| crystal | space group | method | result |
|---|---|---|---|
| InAl3Sb4 | P3m1, no. 156 | AM05 | calculated band gap 0.59 eV |
| Ag2InGaSe4 | I-42m, no. 121 | SevenNet-l3i5 (machine-learned potential) | lowest optical phonon at the zone centre (negative if imaginary) 34.96 cm⁻¹ |
| TaTi2SiC4 | P3m1 | DFT (r2SCAN) | lattice constant a 3.284 Å; lattice constant c 10.88 Å; density 5.768 g/cm³; mean distance to the nearest neighbour 1.982 Å; shortest distance from Si to its first shell of neighbours 1.877 Å; longest distance from Si to its first shell of neighbours 1.992 Å |
| Co2PtPd | P4/mmm, no. 123 | DFT (PBEsol) | bulk modulus 234 GPa |